formula; space group; case; theory; remark; result
polar orthorhombic (Pca21) HfO2 with Si on 12.5% of the cation sites, with the dopants filling adjacent cation planes in turn, normal to the polar phase's a axis; -; stress-free, Hf28Si4O64 cell; r2SCAN+rVV10; -; "mean qB(Si) 3.29 e; mean qB(Hf) 2.73 e; mean qB(O) -1.40 e"
W in place of one Mo atom 4.6 Å below the Mo/Si-terminated tetragonal MoSi2(110) surface; -; -; BEEF-vdW on rescaled rev-vdW-DF2 geometries; the same calculation in rev-vdW-DF2 missed its lab check on pure metals; formation energy of substitutional W on the Mo site (referenced to the elemental solids) 0.45 eV
amorphous In-Ga-O with In:Ga = 2:1; -; O atom (bonded to 3 In at 2.09 to 2.14 Å), defect-free, melt-quenched sample 2; r²SCAN; "such values missed their lab check; a learned potential made the glass"; "C_Q (e²qQ/h) of ¹⁷O -3.04 MHz; quadrupole asymmetry parameter η 0.86"
clean (110) facet of W; -; "reaction Mo(PhEt)2 → C16H19Mo* + H* (by C-H scission; Mo(PhEt)2 = bis(ethylbenzene)molybdenum) at a full inhibitor layer of butanal (bound by butanal → C4H7O* + ½ H2; 4.0 per nm²), less one molecule per cell,, in-plane cell area 1.48 nm²"; optB88-vdW//r2SCAN+rVV10; not checked against measurements; "ETS − E(separated reactants) -0.45 eV; reaction barrier from the adsorbed state 0.79 eV; shift of the transition-state energy by the inhibitor, inhibited less uninhibited surface, each at its best site 2.43 eV; reaction energy from the separated reactants to the adsorbed products -1.35 eV"
the gas-phase reaction Te(NEt2)2 + NH3 → Te(NH2)(NEt2) + HNEt2; -; -; PBE0-D3(BJ); "not checked against measurements; the barrier from the reactants' complex may be much higher"; "one-step activation enthalpy at 298 K relative to the separated reactants 59.8 kJ/mol; activation entropy at 298 K and 1 bar for a single step, relative to separated reactants -155 J/(mol K)"
α-cristobalite SiO2(101) with 4.9 NH2 per nm²; -; "band of the Si-N stretch of NH2 bonded to Hf and Si (mixed with the motion of the slab's own bonds; 2 modes per cell) at the reacting site after the step N-H* + HfCl4 → N-HfCl3* + HCl, 1.6 nm² cell"; r2SCAN+rVV10; "not checked against measurements; one of several forms of this termination; the product may have lower forms"; integrated IR absorption intensity per cell, polarised along the surface normal 70 km/mol
alpha-Al2O3; R-3c; W on Al's site, in its lowest form at each charge; HSE06; "the supercell may bias an open shell's anisotropy; not checked against measurements"; "P_min (q = 0), lowest principal value of the elastic dipole tensor Pij (P > 0 for expansion) 13.9 eV; median of the three elastic dipole tensor eigenvalues for the defect with charge 0 (positive when the crystal tends to expand) 16.4 eV; largest principal value of the elastic dipole tensor in charge state 0 (positive for lattice expansion) 16.4 eV"
gaseous ZrF3(NMe3); -; name: trifluoro(trimethylamine)zirconium; ωB97M-V//ωB97X-D3(BJ); not checked against measurements; adiabatic electron affinity 0.32 eV
otherwise H-covered Si(110); -; reaction Si4H10(g) → Si2H5* + Si2H5* (dissociative adsorption) at two bonded surface atoms (bare Si and bare Si), 1.25 nm² cell; r2SCAN+rVV10; "this method missed its lab check on barriers; a lower path may exist; crowded by its periodic images"; "energy barrier measured from the adsorbed state 0.53 eV; saddle-point energy relative to the separated reactants -0.19 eV; backward reaction barrier 2.40 eV; max(Ej − Ei) over all states i and later states j of the reaction path 0.53 eV"
the gas-phase dissociative electron attachment e⁻ + nPrCHO → CH2CH2CHO + CH3⁻; -; parent molecule: butanal; PBE0-D3(BJ)//ωB97X-D3(BJ); not checked against measurements; thermochemical threshold Eth(0 K) 3.75 eV
wurtzite gallium(III) nitride; P63mc, no. 186; V(Ga)–Mg(Ga), charge -1, spin 3/2, about C1 symmetry, nucleus: Ga with 4 N at 1.93 to 1.95 Å, 3.85 Å from the atom with the most spin; HSE06; the isotropic part lacks core polarization; "⁶⁹Ga isotropic hyperfine coupling -33.0 MHz; dipolar hyperfine coupling T(⁶⁹Ga) (A∥ = A_iso + 2T) -0.41 MHz"
the gas-phase dissociation MoO2(acac)⁻ → MoO(acac) + O⁻; -; acac: acetylacetonato; ωB97M-V//ωB97X-D3(BJ); "not checked against measurements; a ground state's spin is unsure"; ΔE_diss(0 K) 6.20 eV